First-principles data

formula, symmetry, case, method, remark, result
FeCo7, Fm-3m, "Ni on the Fe site (Ni_Fe), 1 out of 4", PBEsol+DMFT, -, largest local d moment surviving at long times in the paramagnet 1.698 μB; largest instantaneous d-electron local moment 2.336 μB
PtPdNi2Si2, P4mm, -, PBEsol+DMFT, -, largest local d moment surviving at long times in the paramagnet 0.028 μB; largest instantaneous d-electron local moment 0.952 μB; ratio of the quasiparticle effective mass to the band mass 1.085
Cu3Mo2O9, P-1, -, PBEsol+DMFT, -, largest local d moment surviving at long times in the paramagnet 0.858 μB; largest instantaneous d-electron local moment 0.945 μB
chalcopyrite MgGeP2, -, "Nb on the Ge site (Nb_Ge), 1 out of 8", PBEsol+DMFT, -, largest local d moment surviving at long times in the paramagnet 0.822 μB; largest instantaneous d-electron local moment 1.785 μB
ZrNbO4, I41md, "(110) face, 7.2 Å thick film", PBEsol+DMFT, -, largest local d moment surviving at long times in the paramagnet 0.648 μB; largest instantaneous d-electron local moment 1.527 μB; ratio of the quasiparticle effective mass to the band mass 1.469
Ta2Fe3Co, -, "(10-10) thin film, thickness ≈ 12 Å, indices referred to the ordered cell", PBEsol+DMFT, -, largest local d moment surviving at long times in the paramagnet 1.403 μB; largest instantaneous d-electron local moment 2.186 μB; ratio of the quasiparticle effective mass to the band mass 1.875
alpha-Fe, -, "substitutional Si atom (Si_Fe), 1 out of 32", PBEsol+DMFT, -, largest local d moment surviving at long times in the paramagnet 2.022 μB; largest instantaneous d-electron local moment 2.473 μB
VCo8, I4/mmm, "(110) face, 10.4 Å thick film", PBEsol+DMFT, -, largest local d moment surviving at long times in the paramagnet 0.952 μB; largest instantaneous d-electron local moment 1.860 μB; ratio of the quasiparticle effective mass to the band mass 2.310
RbCrSe2, P-3m1, "(11-20) face, 3.8 Å thick film", PBEsol+DMFT, -, largest local d moment surviving at long times in the paramagnet 3.127 μB; largest instantaneous d-electron local moment 3.389 μB
BaLaFeO4, I4mm, "neutral La vacancy (V_La), 35-atom supercell", PBEsol+DMFT, -, largest local d moment surviving at long times in the paramagnet 4.319 μB; largest instantaneous d-electron local moment 4.399 μB
Ir3Rh2, I4/mmm, "Co substituting for Rh, 1 in 10", PBEsol+DMFT, -, largest local d moment surviving at long times in the paramagnet 0.695 μB; largest instantaneous d-electron local moment 1.636 μB
Rh6CoPt2, -, "(100) thin film, thickness ≈ 11 Å, indices referred to the ordered cell", PBEsol+DMFT, -, largest local d moment surviving at long times in the paramagnet 1.205 μB; largest instantaneous d-electron local moment 1.799 μB; ratio of the quasiparticle effective mass to the band mass 1.610
MnSe, Pmm2, "Ga on the Mn site (Ga_Mn) (7-fold site), 1 out of 12", PBEsol+DMFT, -, largest local d moment surviving at long times in the paramagnet 4.780 μB; largest instantaneous d-electron local moment 4.803 μB
Fe3Pt4PdNi4, Pm, -, PBEsol+DMFT, -, largest local d moment surviving at long times in the paramagnet 2.823 μB; largest instantaneous d-electron local moment 2.977 μB
LTO La2NiO4, -, "Pb on the La site (Pb_La), x_Pb = 25%", PBEsol+DMFT, -, largest local d moment surviving at long times in the paramagnet 1.424 μB; largest instantaneous d-electron local moment 1.654 μB
BaMnIrAs2, I-4m2, -, PBEsol+DMFT, not the ground state, largest local d moment surviving at long times in the paramagnet 2.810 μB; largest instantaneous d-electron local moment 3.170 μB
CsCl-type CoSi, Pm-3m, "Nb substituting for Co, 1 in 16", PBEsol+DMFT, -, largest local d moment surviving at long times in the paramagnet 0.368 μB; largest instantaneous d-electron local moment 1.663 μB
Nb2Fe, I4/mmm, -, PBEsol+DMFT, -, largest local d moment surviving at long times in the paramagnet 0.699 μB; largest instantaneous d-electron local moment 1.883 μB
CoGa4Al, I4/mcm, "Zn substituting for Al, 1 in 4", PBEsol+DMFT, -, largest local d moment surviving at long times in the paramagnet 0.110 μB; largest instantaneous d-electron local moment 1.350 μB
Co4PtAl5, P4/mmm, "(110) face, 4.0 Å thick film", PBEsol+DMFT, -, largest local d moment surviving at long times in the paramagnet 0.740 μB; largest instantaneous d-electron local moment 1.465 μB; ratio of the quasiparticle effective mass to the band mass 2.285
Fe2RhAu, I4/mmm, "(100) face, 3.8 Å thick film", PBEsol+DMFT, -, largest local d moment surviving at long times in the paramagnet 2.800 μB; largest instantaneous d-electron local moment 2.938 μB
CoNi3, R-3m, "(10-10) face, 4.2 Å thick film", PBEsol+DMFT, -, largest local d moment surviving at long times in the paramagnet 1.595 μB; largest instantaneous d-electron local moment 1.868 μB; ratio of the quasiparticle effective mass to the band mass 3.634
V2Fe2PtNi3, I4mm, -, PBEsol+DMFT, -, largest local d moment surviving at long times in the paramagnet 2.198 μB; largest instantaneous d-electron local moment 2.562 μB
Ti2TaZn, P4/mmm, "(110) face, 9.1 Å thick film", PBEsol+DMFT, -, largest local d moment surviving at long times in the paramagnet 0.362 μB; largest instantaneous d-electron local moment 1.724 μB; ratio of the quasiparticle effective mass to the band mass 1.204
ilmenite NiTiO3, R-3, "Cu on the Ni site (Cu_Ni), x_Cu = 25%", PBEsol+DMFT, not the ground state, largest local d moment surviving at long times in the paramagnet 1.844 μB; largest instantaneous d-electron local moment 1.891 μB
Fe4CoPtNi2, Pmm2, "Cr on the Fe site (Cr_Fe) (next to 4 Co, 4 Fe, 2 Ni and 2 Pt), 1 out of 16", PBEsol+DMFT, -, largest local d moment surviving at long times in the paramagnet 2.445 μB; largest instantaneous d-electron local moment 2.871 μB
Ti2CoAl, R3m, -, PBEsol+DMFT, -, largest local d moment surviving at long times in the paramagnet 0.281 μB; largest instantaneous d-electron local moment 1.665 μB; ratio of the quasiparticle effective mass to the band mass 1.321
B20 PtAl, -, "Mn on the Pt site (Mn_Pt), x_Mn = 6.25%", PBEsol+DMFT, -, largest local d moment surviving at long times in the paramagnet 3.315 μB; largest instantaneous d-electron local moment 3.479 μB
layered perovskite Sr2RuO4, -, "Na on the Sr site (Na_Sr), 1 out of 10", PBEsol+DMFT, -, largest local d moment surviving at long times in the paramagnet 1.538 μB; largest instantaneous d-electron local moment 2.153 μB
B2 CoAl, Pm-3m, -, PBEsol+DMFT, -, largest local d moment surviving at long times in the paramagnet 0.139 μB; largest instantaneous d-electron local moment 1.313 μB
Mn3FePt2Al6, I4mm, -, PBEsol+DMFT, -, largest local d moment surviving at long times in the paramagnet 1.759 μB; largest instantaneous d-electron local moment 2.457 μB; ratio of the quasiparticle effective mass to the band mass 2.829
WC-type RuB, -, -, PBEsol+DMFT, -, largest local d moment surviving at long times in the paramagnet 0.078 μB; largest instantaneous d-electron local moment 1.507 μB